At the AM05 level, Hf1 Pd1 Si1 (010) (space group Pnma) (thickness t = 3.9 Å) shows a work function of 4.3 eV.
According to PBE, a (0001) film of GaP (about 13 Å thick, with B for the outermost Ga) has a work function of 3.9 eV.
At the PBE level, the (110) surface of Sn2SiGe (space group Imm2) (8.3 Å film, hydrogen-capped) shows an electron affinity (EA) of 3.8 eV.
According to PBE+U, a Sb substitutional on Pb in tetragonal lead(II) titanate (space group P4mm) (12.5% Sb substitution) (remark: doubtful) has a total spin moment per cell of 0.000 μ_B and a largest local spin magnetic moment μ_spin of 0.000 μ_B.
According to PBE, ordered PtSi₀.₅Ge₀.₅ (010) (space group Pmc2₁) (thickness t = 12.2 Å) has a surface energy σ of 1.6 J/m2.
According to r2SCAN+SOC, an Au substitutional on Ag in Ag1 Pt2 Zn1 (space group P4/mmm) (1/8 substitution) (remark: doubtful: it includes the strain energy of another functional's geometry) has an energy of substitution of 0.0 eV.
According to PBEsol, neutral interstitial Cu in Cu (copper) (27-atom supercell, referenced to the pure elements) has a ΔEf of 5.0 eV.
At the PBE+D3(BJ) level, InSe (indium(II) selenide) (space group Cm) shows a cell volume per atom of 29 Å³/atom.